{"formula": "ordered BaSe₀.₂₅S₀.₇₅", "sg": "Cmmm, #65", "xc": "HSE06 hybrid DFT", "theoretical direct band gap [eV]": 2.99, "theoretical E_gap with SO coupling [eV]": 2.91}